Calculated properties

With HSE06 hybrid DFT, we obtain for an O vacancy with added Se near the interface of amorphous Al2O3 on amorphous InGaZnO4 (0.2 Å into the amorphous InGaZnO4 from interface 1) (remark: one site in one model; includes a wider rearrangement of the stack; not checked against measurements) a binding energy (positive if bound) relative to a free Se atom (charge +1 before and after) of 1.83 eV.